the Au7Ag5 (010) surface (C2/m, no. 12) (film thickness 13.0 Å) was studied in BEEF-vdW (remark: doubtful: it includes the strain energy of another functional's geometry), where its specific surface energy equals 0.9 J/m².